## substitutional N on an O site with added H near the amorphous Al₂O₃/amorphous InGaZnO₄ interface, a-InGaZnO₄ side of interface 1, d = 0.2 Å
HSE06 results
remark: one site in one model; the passivant doesn't stay bonded at the defect; this method missed its lab check
isotropic N-14 hyperfine coupling of the atom with the most spin (charge state +3): 34.6 MHz

## an O vacancy with 2 N in place of 2 O beside it near the interface of amorphous SiO2 on amorphous InGaZnO4, 3.3 Å into the amorphous InGaZnO4 from interface 1
HSE06 results
remark: one site in one model; this method missed its lab check
isotropic N-14 hyperfine coupling of the atom with the most spin (charge state +3): 33.4 MHz

## near-interface V_Ga at HfO₂/GaN(0001), 6.1 Å deep in GaN from interface 1, the Ga-polar (0001) face of GaN in contact with HfO₂, 4-fold N coordinated
HSE06 results
remark: one site in one model; this method missed its lab check
isotropic N-14 hyperfine coupling of the atom with the most spin (charge state -1): 18.5 MHz

## aluminum vacancy near the Al₂O₃/Al₀.₂₅Ga₀.₇₅N(0001) interface, 0.8 Å inside Al₀.₂₅Ga₀.₇₅N from its Ga-polar (0001) interface with Al₂O₃ (interface 1), bonded to 3 N and 1 O
HSE06 results
remark: one site in one model; the defect moves or rebonds away from this site; this method missed its lab check
isotropic N-14 hyperfine coupling of the atom with the most spin (charge state +4): 28.3 MHz